| Crystal | System | Theory | Remark | FS energy vs. lone neutral passivated center and H2(g) [eV] |
|---|---|---|---|---|
| Ga dangling bond with two As and one O back-bond near the Al2O3/Ga-terminated GaAs(001) interface | 0.8 Å into the GaAs from interface 1, the upper cation-terminated (001) face of GaAs against Al2O3, total charge 0, reaction: among the atoms of Ga-H + H′2, a step that breaks Al-H and H-H and forms Ga-H and H-H | HSE06 hybrid DFT | one path at one site in one model; not checked against measurements | 0.71 |